Computed values

With r2SCAN, we obtain for Zn_i near the a-Al2O3/a-InGa3Zn2O8 interface (4.7 Å into the amorphous InGa3Zn2O8 from interface 2, bonded to 5 O at charge +2) (remark: one site in one model; shallow levels aren't counted; includes a wider rearrangement of the stack; the defect moves or rebonds away from this site) a most stable charge state over the full EF range of the a-InGa3Zn2O8 bandgap of 2 e. Calculations on substitutional Hf on an Ga site near the amorphous HfO2/amorphous InGa3Zn2O8 interface (site in the amorphous InGa3Zn2O8 film, 1.3 Å off interface 1, CN = 5 (O)) with TASK (remark: one site in one model; shallow levels aren't counted; includes a wider rearrangement of the stack) yield a most stable charge state over the full EF range of the a-InGa3Zn2O8 bandgap of 1 e.